First-principles data

According to HSE, KFeO$_3$ in Pm-3m, cubic (magnetic ordering: UUD) has an electronic DOS in a window of about ±0.4 eV centered on the Fermi energy of 0.278 states/eV per atom, a spin polarization near the Fermi level of -50.54 % and a maximum spin magnetic moment on a single atom of 3.251 μ_B.